First-principles data

DFT-r2SCAN run on LiSr2Al(CN2)4 (space group C2/c) (remark: elastically unstable) finished: elastic constant C11 = 70.7 GPa, elastic constant C12 = 41.9 GPa, elastic constant C13 = 28.4 GPa, elastic constant C22 = 203 GPa, elastic constant C23 = 49.1 GPa, elastic constant C33 = 78.1 GPa
DFT-r2SCAN run on Sc2Mn3Ir (space group C2/m) finished: elastic constant C46 = 15.0 GPa
DFT-r2SCAN run on Zr3Ti (space group P63/mmc) finished: elastic constant C11 = 156 GPa, elastic constant C12 = 67.1 GPa, elastic constant C13 = 67.6 GPa, elastic constant C33 = 170 GPa, elastic constant C44 = 38.0 GPa
DFT-r2SCAN run on Ca2AuGe (space group P21/m) finished: elastic constant C11 = 89.2 GPa, elastic constant C12 = 35.6 GPa, elastic constant C13 = 33.6 GPa, elastic constant C22 = 102 GPa, elastic constant C23 = 31.7 GPa, elastic constant C33 = 70.4 GPa
r2SCAN+rVV10 run on C30H32N2O2S2Si2 (space group P-1) finished: elastic constant C45 = 0.7 GPa, elastic constant C46 = 0.8 GPa, elastic constant C56 = -0.4 GPa
DFT-r2SCAN run on Fe2Co2Ge (space group R-3m) finished: elastic constant C11 = 345 GPa, elastic constant C12 = 121 GPa, elastic constant C13 = 98.7 GPa, elastic constant C33 = 332 GPa, elastic constant C44 = 74.1 GPa, elastic constant C14 = -40.0 GPa
DFT-r2SCAN run on La4Zn3Si5 (space group P-6m2) finished: elastic constant C11 = 167 GPa, elastic constant C12 = 49.8 GPa, elastic constant C13 = 44.5 GPa, elastic constant C33 = 130 GPa, elastic constant C44 = 63.4 GPa
DFT-r2SCAN run on Mn2Pd6Pt (space group C2/m) finished: elastic constant C11 = 210 GPa, elastic constant C12 = 160 GPa, elastic constant C13 = 144 GPa, elastic constant C22 = 209 GPa, elastic constant C23 = 145 GPa, elastic constant C33 = 214 GPa
DFT-r2SCAN run on LaPd3Ge (space group I4mm) finished: elastic constant C11 = 153 GPa, elastic constant C12 = 92.0 GPa, elastic constant C13 = 108 GPa, elastic constant C33 = 173 GPa, elastic constant C44 = 38.3 GPa, elastic constant C66 = 41.4 GPa
r2SCAN+U run on SnMoO2 (space group P2/c) finished: elastic constant C11 = 270 GPa, elastic constant C12 = 97.8 GPa, elastic constant C13 = 98.5 GPa, elastic constant C22 = 155 GPa, elastic constant C23 = 84.6 GPa, elastic constant C33 = 177 GPa
DFT-r2SCAN run on Co2NiIrGa4 (space group R-3m) finished: elastic constant C11 = 294 GPa, elastic constant C12 = 133 GPa, elastic constant C13 = 117 GPa, elastic constant C33 = 317 GPa, elastic constant C44 = 61.4 GPa, elastic constant C14 = -25.2 GPa
DFT-r2SCAN run on YAgTe2O8 (space group I-4) finished: elastic constant C11 = 170 GPa, elastic constant C12 = 92.2 GPa, elastic constant C13 = 64.0 GPa, elastic constant C33 = 132 GPa, elastic constant C44 = 25.2 GPa, elastic constant C66 = 40.4 GPa